* SiO₂ (amorphous, OH surface density 4.1/nm²), etch step (*O)2Si(OH)2 + H2O(g) → (*O)Si(OH)3 + *OH (H2O breaking the Si-O back bond; once the site has reacted with 1 H2O), at the Si that starts bonded to O at 1.62, O at 1.63, O at 1.63 and O at 1.64 Å, whose 1.63 Å bond breaks, 1.45 nm² cell: rev-vdW-DF2//r2SCAN+rVV10 (remark: not checked against measurements; one patch of a glass that a learned potential made; one site of one small amorphous model; the surface is metastable, as it has a lower form) E_ads of the reactant (negative if bound) -0.74 eV, reaction energy ΔE_r (product relative to isolated reactants) -0.41 eV, relative energy of the product at the best site found (separated reactants as zero) -0.55 eV
* H/Si(001)-(2×1), H-covered everywhere but the reaction site, reaction SiH3Cl(g) → SiH2Cl* + H* (dissociative adsorption) at the two atoms of one dimer (bare Si and bare Si), 2.36 nm² cell: HSE06-D3(BJ)//r2SCAN+rVV10 (remark: not checked against measurements) reactant adsorption energy (negative if bound) -0.56 eV, ΔE_rxn from the separated reactants to the product -2.55 eV